## TiRu in Pm-3m, V_Ru–Cl complex, Cl next to 4 Ti and 1 Ru
DFT (r2SCAN) results
minimum Cl-Ti distance: 2.35 Å
minimum Cl-Ru distance: 2.38 Å
Cl–vacancy distance (vacancy on the nearest ideal Ru site): 0.84 Å